Calculations on an O atom (bonded to 2 In, 1 Ga and 1 Zn; 3.12 Å from the defect) at interstitial H (charge -1; as a hydroxyl; nearest metals Zn at 2.4 Å, Zn at 2.5 Å, In at 2.5 Å, Zn at 2.5 Å and In at 2.9 Å) in amorphous In-Ga-Zn oxide (In:Ga:Zn = 5:1:6) with r2SCAN (remark: such values missed their lab check; a learned potential made the glass; metals trap two of the electrons, and in HSE06 such forms are almost never as stable as charge +1; includes a lasting rearrangement of the glass; the sign means little, as η is near 1) yield a ¹⁷O quadrupole coupling constant (C_Q) of -1.94 MHz and an EFG asymmetry parameter η of 0.98. Calculations on the recoil ejection of O from the surface of a-SiO2 surface at a free OH coverage of 1.4 per nm² (kick along the outward normal to the O atom, which has 2 O-Si bonds to the surface and lies 0.64 Å below the highest atom, 1.45 nm² cell at 0 K) with r2SCAN (remark: a learned potential made the glass) yield a mean length of its O-Si bonds to the surface (before the kick) of 1.67 Å, a Bader partial charge on the recoil oxygen atom before it is kicked of -1.60 e and a pre-recoil average Bader net charge of the silicon atoms bonded to it of 3.21 e. Calculations on an In atom (bonded to 5 O; to 6 O without the defect; 2.60 Å from the defect) at an O vacancy holding one H (charge +1; as H on metal; the missing O was bonded to 3 In and 1 Ga; nearest metals In at 2.1 Å, Ga at 2.1 Å, In at 2.4 Å, In at 2.6 Å and In at 3.3 Å) in amorphous In-Ga oxide (In:Ga = 2:1) with HSE06 on r²SCAN geometries (remark: such values missed their lab check, which had only other elements; a learned potential made the glass) yield a ¹¹⁵In quadrupole coupling C_Q (eQV_zz/h) of -221 MHz. With LAK with a full core hole on r²SCAN geometries, we obtain for an O atom (of a hydroxyl; neighbours Ga at 1.87 Å (which has 5 O), In at 2.10 Å (6 O); H at 0.995 Å; 1.0 Å from the defect) at interstitial H (charge +1; as a hydroxyl; nearest metals Ga at 2.3 Å, In at 2.6 Å, Ga at 2.6 Å, Zn at 2.7 Å and Ga at 2.9 Å) in amorphous InGaZnO4 (remark: such values missed their lab check; a learned potential made the glass) an O K-edge XAS onset shift vs. the same atom in the defect-free structure of 2.53 eV and an O K-edge absorption centroid shift relative to the same atom without the defect of 1.06 eV. With rev-vdW-DF2//r²SCAN+rVV10, we obtain for the reaction GeH4(g) → GeH3* + H* (dissociative adsorption) at two neighbouring rebonded atoms at a step's foot (bare Si and bare Si) on otherwise H-covered Si(001)-2×1 with rebonded SB steps (4.73 nm² cell) (remark: r2SCAN+rVV10 missed its lab check on barriers; other bonds change too; the product isn't quite the equation's) a reverse barrier of 1.10 eV. With r2SCAN, we obtain for C segregated to the (21-31) twin boundary in hexagonal close-packed Ru (1.07 solute atoms per nm²) (remark: this method missed its lab check) a minimum segregation energy over all sites, relative to the most stable bulk Ru site (negative if bound) of -1.44 eV. Calculations on the reaction [C4H8O]H* + Hf(NMe2)4 → [C4H8O]Hf(NMe2)3* + HNMe2 (Hf(NMe2)4 = tetrakis(dimethylamido)hafnium) at a full inhibitor layer of butanal (bound by butanal + H* → C4H9O*; 3.0 per nm²) on hydroxylated monoclinic ZrO2 (-111) surface with a bridging OH density of 4.5 nm⁻² (1.33 nm² cell) with r²SCAN+rVV10 yield a partial charge of the reacting H atom at the transition state from Bader analysis of 0.60 e, a partial charge of the reacting O atom at the transition state from Bader analysis of -1.18 e, a partial charge of the reacting Hf atom at the transition state from Bader analysis of 2.45 e and a partial charge of the reacting N atom at the transition state from Bader analysis of -1.25 e. With a mean-field microkinetic model on RPBE//rev-vdW-DF2 (worse than guessing on published processes), we obtain for thermal ALD of Ir on Ir(111) using IrCl3 and (CH3)2NNH2 (doses: 10 Pa for 2 s then 100 Pa for 10 s, with 5 s purges) (remark: this model missed its lab check; no growth of Ir; that may be false, as this functional puts deposition too far uphill) a net per-cycle Ir growth at 100 °C of 0.00 atoms/nm². With r2SCAN, we obtain for the interface between hcp Ru(0001) and fcc Ir(111) (the lowest in energy of 3 small samples, listed from the bottom up, strained by up to 0.3%, close-packed rows parallel, with about 25% of the atoms exchanged at random between the two interfacial planes) (remark: the mixing is imposed, and needn't be stable) a minimum Ru-Ir distance between the bottom Ru layer and the top Ir layer of 2.64 angstrom. Calculations on the bond scission of adsorbed CH3C(CH)OH that gives CH2C(CH)OH* and H* on rhodium (111) with optB88-vdW//rev-vdW-DF2 (remark: not checked against measurements) yield a reaction energy E_rxn, non-interacting separate adsorbates of -0.08 eV. With LAK + Landauer transport, we obtain for CsCl-type RhAl(110) with 8 F/nm² at its interface with another CsCl-type RhAl(110) (listed from the bottom up, close-packed rows parallel) (remark: the same calculation in r2SCAN missed its lab check on sharp joins of pure metals; an idealized interface; a lower structure may exist) a resistance–area product (RA) of 5.37 fΩ m², an average electron reflection coefficient of 68.4 % and a conductance per area from the Landauer formula of 0.1273 ×10¹⁵ S/m². With ωB97M-V//ωB97X-D3(BJ), we obtain for the gas-phase dissociation PtCl2(CO)2⁺ → PtCl(CO)2 + Cl⁺ (remark: not checked against measurements) an energy change on dissociation at 0 K of 6.60 eV.